Calculated properties

Within GGA-PBEsol, CoAg (R-3m) is found to have a unit-cell parameter a of 2.670 Å, a lattice parameter c of 13.32 Å, a calculated density of 10.10 g/cm3, an average nearest-neighbor distance of 2.670 Å, a shortest bond length from Ag to its first coordination sphere of 2.670 Å and a distance from Ag to its farthest first-shell neighbor of 2.703 Å.